Calculated properties

CaSiS3 in Pm-3m by MACE-MPA-0 (machine-learned potential) => formation energy -0.79 eV atom⁻¹
BaSrMg2In6 in C222, -3% biaxial strain in the (001) plane by DFT (PBEsol) => mean density of states in a window of roughly ±0.2 eV centred on E_F 0.321 states/eV per atom, E(ε) − E(0) 14.64 meV/atom, half-trace of the in-plane stress tensor (compression negative) -2.975 GPa
Ag8Cu in C2/m by DFT (PBEsol) => formation energy 0.03 eV atom⁻¹
Cs3ScBr6 in Fm-3m by MACE-MPA-0+D3(BJ) (machine-learned potential) => formation energy -2.05 eV atom⁻¹
Ca2MnS3 in P-3m1, at the lattice parameters of Ca2MgS3 by r2SCAN meta-GGA => elastic stiffness coefficient c33 119.8 GPa, elastic stiffness coefficient c44 42.45 GPa, largest atomic spin magnetic moment 4.381 Bohr magnetons, VRH Poisson's ratio 0.257, aggregate compressional wave velocity V_P 6.345 km/s, transverse sound velocity v_t of the polycrystalline aggregate 3.631 km/s
Ga2GeTe4 in I-4m2 by r2SCAN meta-GGA => formation energy -0.06 eV atom⁻¹
NbMoAuAl5 in Pmm2 by r2SCAN+SOC => mean density of states in a window of roughly ±0.2 eV centred on E_F 0.317 states/eV per atom
VSi4C5 in R3m by EV93 => total magnetic moment per atom 0.08 Bohr magnetons per atom
In2GaAlO6 in Cm by r2SCAN meta-GGA => conduction-band effective mass 0.26 m_e
Zr3Au2In in P4/mmm, +2% uniaxial strain along [001], other dimensions held by DFT-LDA (remark: doubtful) => E(ε) − E(0) 4.752 meV/atom
RhAg2Cu3 in P3m1 by r2SCAN meta-GGA => D_calc 10.09 g/cm^3, nearest-neighbor distance averaged over all atoms 2.607 angstrom, unit-cell parameter a 2.710 angstrom, c 13.18 angstrom, average distance from the Rh site to its 12 nearest neighbors 2.721 angstrom
Rb4In4As3P in P1 by DFT (PBEsol) => atomic volume 31.8 A^3/atom